Computed values

bare Cu(111), HfCl4 adsorbed on a full inhibitor layer of butylsilane (bound by SiH3(nBu) → SiC4H11* + ½ H2; 6.1 per nm²), less one molecule per cell,, 1.48 nm² cell / transition-state theory on optB88-vdW//r²SCAN+rVV10 (remark: not checked against measurements; with estimated vibrations) / molecular desorption activation energy from the local Arrhenius slope at 250 °C: 0.54 eV / base-10 logarithm of the rate constant for desorption of the intact molecule in s⁻¹ at 150 °C: 10.1 / base-10 logarithm of the rate constant for desorption of the intact molecule in s⁻¹ at 250 °C: 11.3 / base-10 logarithm of the rate constant for desorption of the intact molecule in s⁻¹ at 350 °C: 12.1